Computed values

MACE-MPA-0 (machine-learned potential) gives cesium strontium bromide (CsSrBr3) [Pnma] an enthalpy of formation of -2.18 eV atom⁻¹.
PBE+U gives vanadium manganese oxide (V4MnO10) [C2/m] an enthalpy of formation of -2.31 eV atom⁻¹.
LDA gives ordered In0.75Al0.25P0.875As0.125 [P3m1] (remark: doubtful: it includes the strain energy of another functional's geometry) an enthalpy of formation of -0.28 eV atom⁻¹.
PET-OMat-S (machine-learned potential) predicts that ordered TiVSi1.5Ge0.5 [Pmmm] has an enthalpy of formation of -0.37 eV atom⁻¹.
PBEsol predicts that CHf2S MAX phase has an enthalpy of formation of -1.46 eV atom⁻¹.
PBEsol gives CdGeLa2O6 [P4/mmm] an enthalpy of formation of -2.22 eV atom⁻¹.
PBE gives Tb2CoGe3 [P6/mmm] an enthalpy of formation of -0.67 eV atom⁻¹.
PBE gives cubic Ba2BiO6Ta an enthalpy of formation of -2.55 eV atom⁻¹.
PBEsol predicts that ordered SnGe0.5Si1.5As4 [Pm] has an enthalpy of formation of 0.13 eV atom⁻¹.
PBE gives ordered MgZr0.5Ti0.5O3 [P4/mmm] an enthalpy of formation of -2.48 eV atom⁻¹.
PBE predicts that ordered Cu2Sb0.5As0.5 [P4mm] has an enthalpy of formation of 0.03 eV atom⁻¹.
PBEsol predicts that Ca4OPSb [I4mm] has an enthalpy of formation of -1.70 eV atom⁻¹.